Computed values

Q: What does r2SCAN+rVV10 give for the trigonal Tl<sub>6</sub>SeS<sub>2</sub>(0001) surface [P31m, trigonal]?
A: The surface energy γ is 0.21 J/m^2.

Task: estimate the r2SCAN meta-GGA result for rhombohedral Mg<sub>2</sub>Ta<sub>2</sub>O<sub>5</sub> [R-3, rhombohedral] (no spin).
Answer: theoretical VBM–CBM gap 0.00 eV

Task: estimate the r2SCAN+U result for monoclinic MnFe<sub>2</sub>F<sub>9</sub> [C2/c, monoclinic].
Answer: largest site-resolved magnetic moment 4.08 μ_B, μ_0M_s 0.00 T and E(lowest non-FM order) − E(FM) -87 meV per magnetic atom

Task: estimate the r2SCAN meta-GGA result for orthorhombic BaInAlSi [Pmn2<sub>1</sub>, orthorhombic].
Answer: density 4.68 g/cm3, formation energy with respect to competing phases 52 meV/atom, atomisation energy per atom 3.60 eV/atom and Fermi-level density of states 0.06 per eV per atom

Q: What does r2SCAN meta-GGA give for orthorhombic CrMn<sub>7</sub>BeAl<sub>3</sub>B<sub>8</sub> [Pmm2, orthorhombic]?
A: The mean atomic volume is 9.3 Å^3/atom.

Task: estimate the r2SCAN meta-GGA result for the 3R-AgScO<sub>2</sub>(01-12) surface.
Answer: ionization energy 5.43 eV

Task: estimate the HSE06 hybrid DFT result for monoclinic BaLaYHfO<sub>6</sub> [P2<sub>1</sub>, monoclinic].
Answer: theoretical VBM–CBM gap 5.98 eV

Q: What does r2SCAN+U fit to orders give for tetragonal CaCuO<sub>2</sub> [I4<sub>1</sub>/amd, tetragonal] (transition: Néel)?
A: The θ<sub>CW</sub> (fit to energies of magnetic configurations) is -111 K.

Task: estimate the r2SCAN meta-GGA result for orthorhombic Tm<sub>3</sub>ScS<sub>6</sub> [F222, orthorhombic].
Answer: compression modulus 59 GPa

Task: estimate the r2SCAN meta-GGA result for tetragonal V<sub>5</sub>Mn<sub>4</sub>C<sub>2</sub> [I4/mmm, tetragonal].
Answer: density 6.43 g/cm3, formation energy with respect to competing phases 36 meV/atom, atomisation energy per atom 5.02 eV/atom and Fermi-level density of states 0.45 per eV per atom

Task: estimate the r2SCAN+rVV10 result for trigonal SrHgSn [P3m1, trigonal].
Answer: heat of formation -0.60 eV/atom

Q: What does r2SCAN meta-GGA give for cubic Na<sub>3</sub>Sn [Fm-3m, cubic]?
A: The density is 2.82 g/cm3, the formation energy with respect to competing phases is 45 meV/atom, the atomisation energy per atom is 1.81 eV/atom and the Fermi-level density of states is 0.66 per eV per atom.